DFT results

Zr3Ta2Al in Cmmm by r²SCAN (remark: doubtful: the cell and its end members may not have kept one structure) => Ta5Al–Zr5Al mixing energy (Cmmm endmembers as reference) 101.7 meV/atom
Zr2Ta3Al in Cmmm, no. 65 by PET-MAD-S 1.6 (machine-learned potential) (remark: doubtful: the cell and its end members may not have kept one structure) => Ta5Al–Zr5Al mixing energy (Cmmm endmembers as reference) 89.86 meV/atom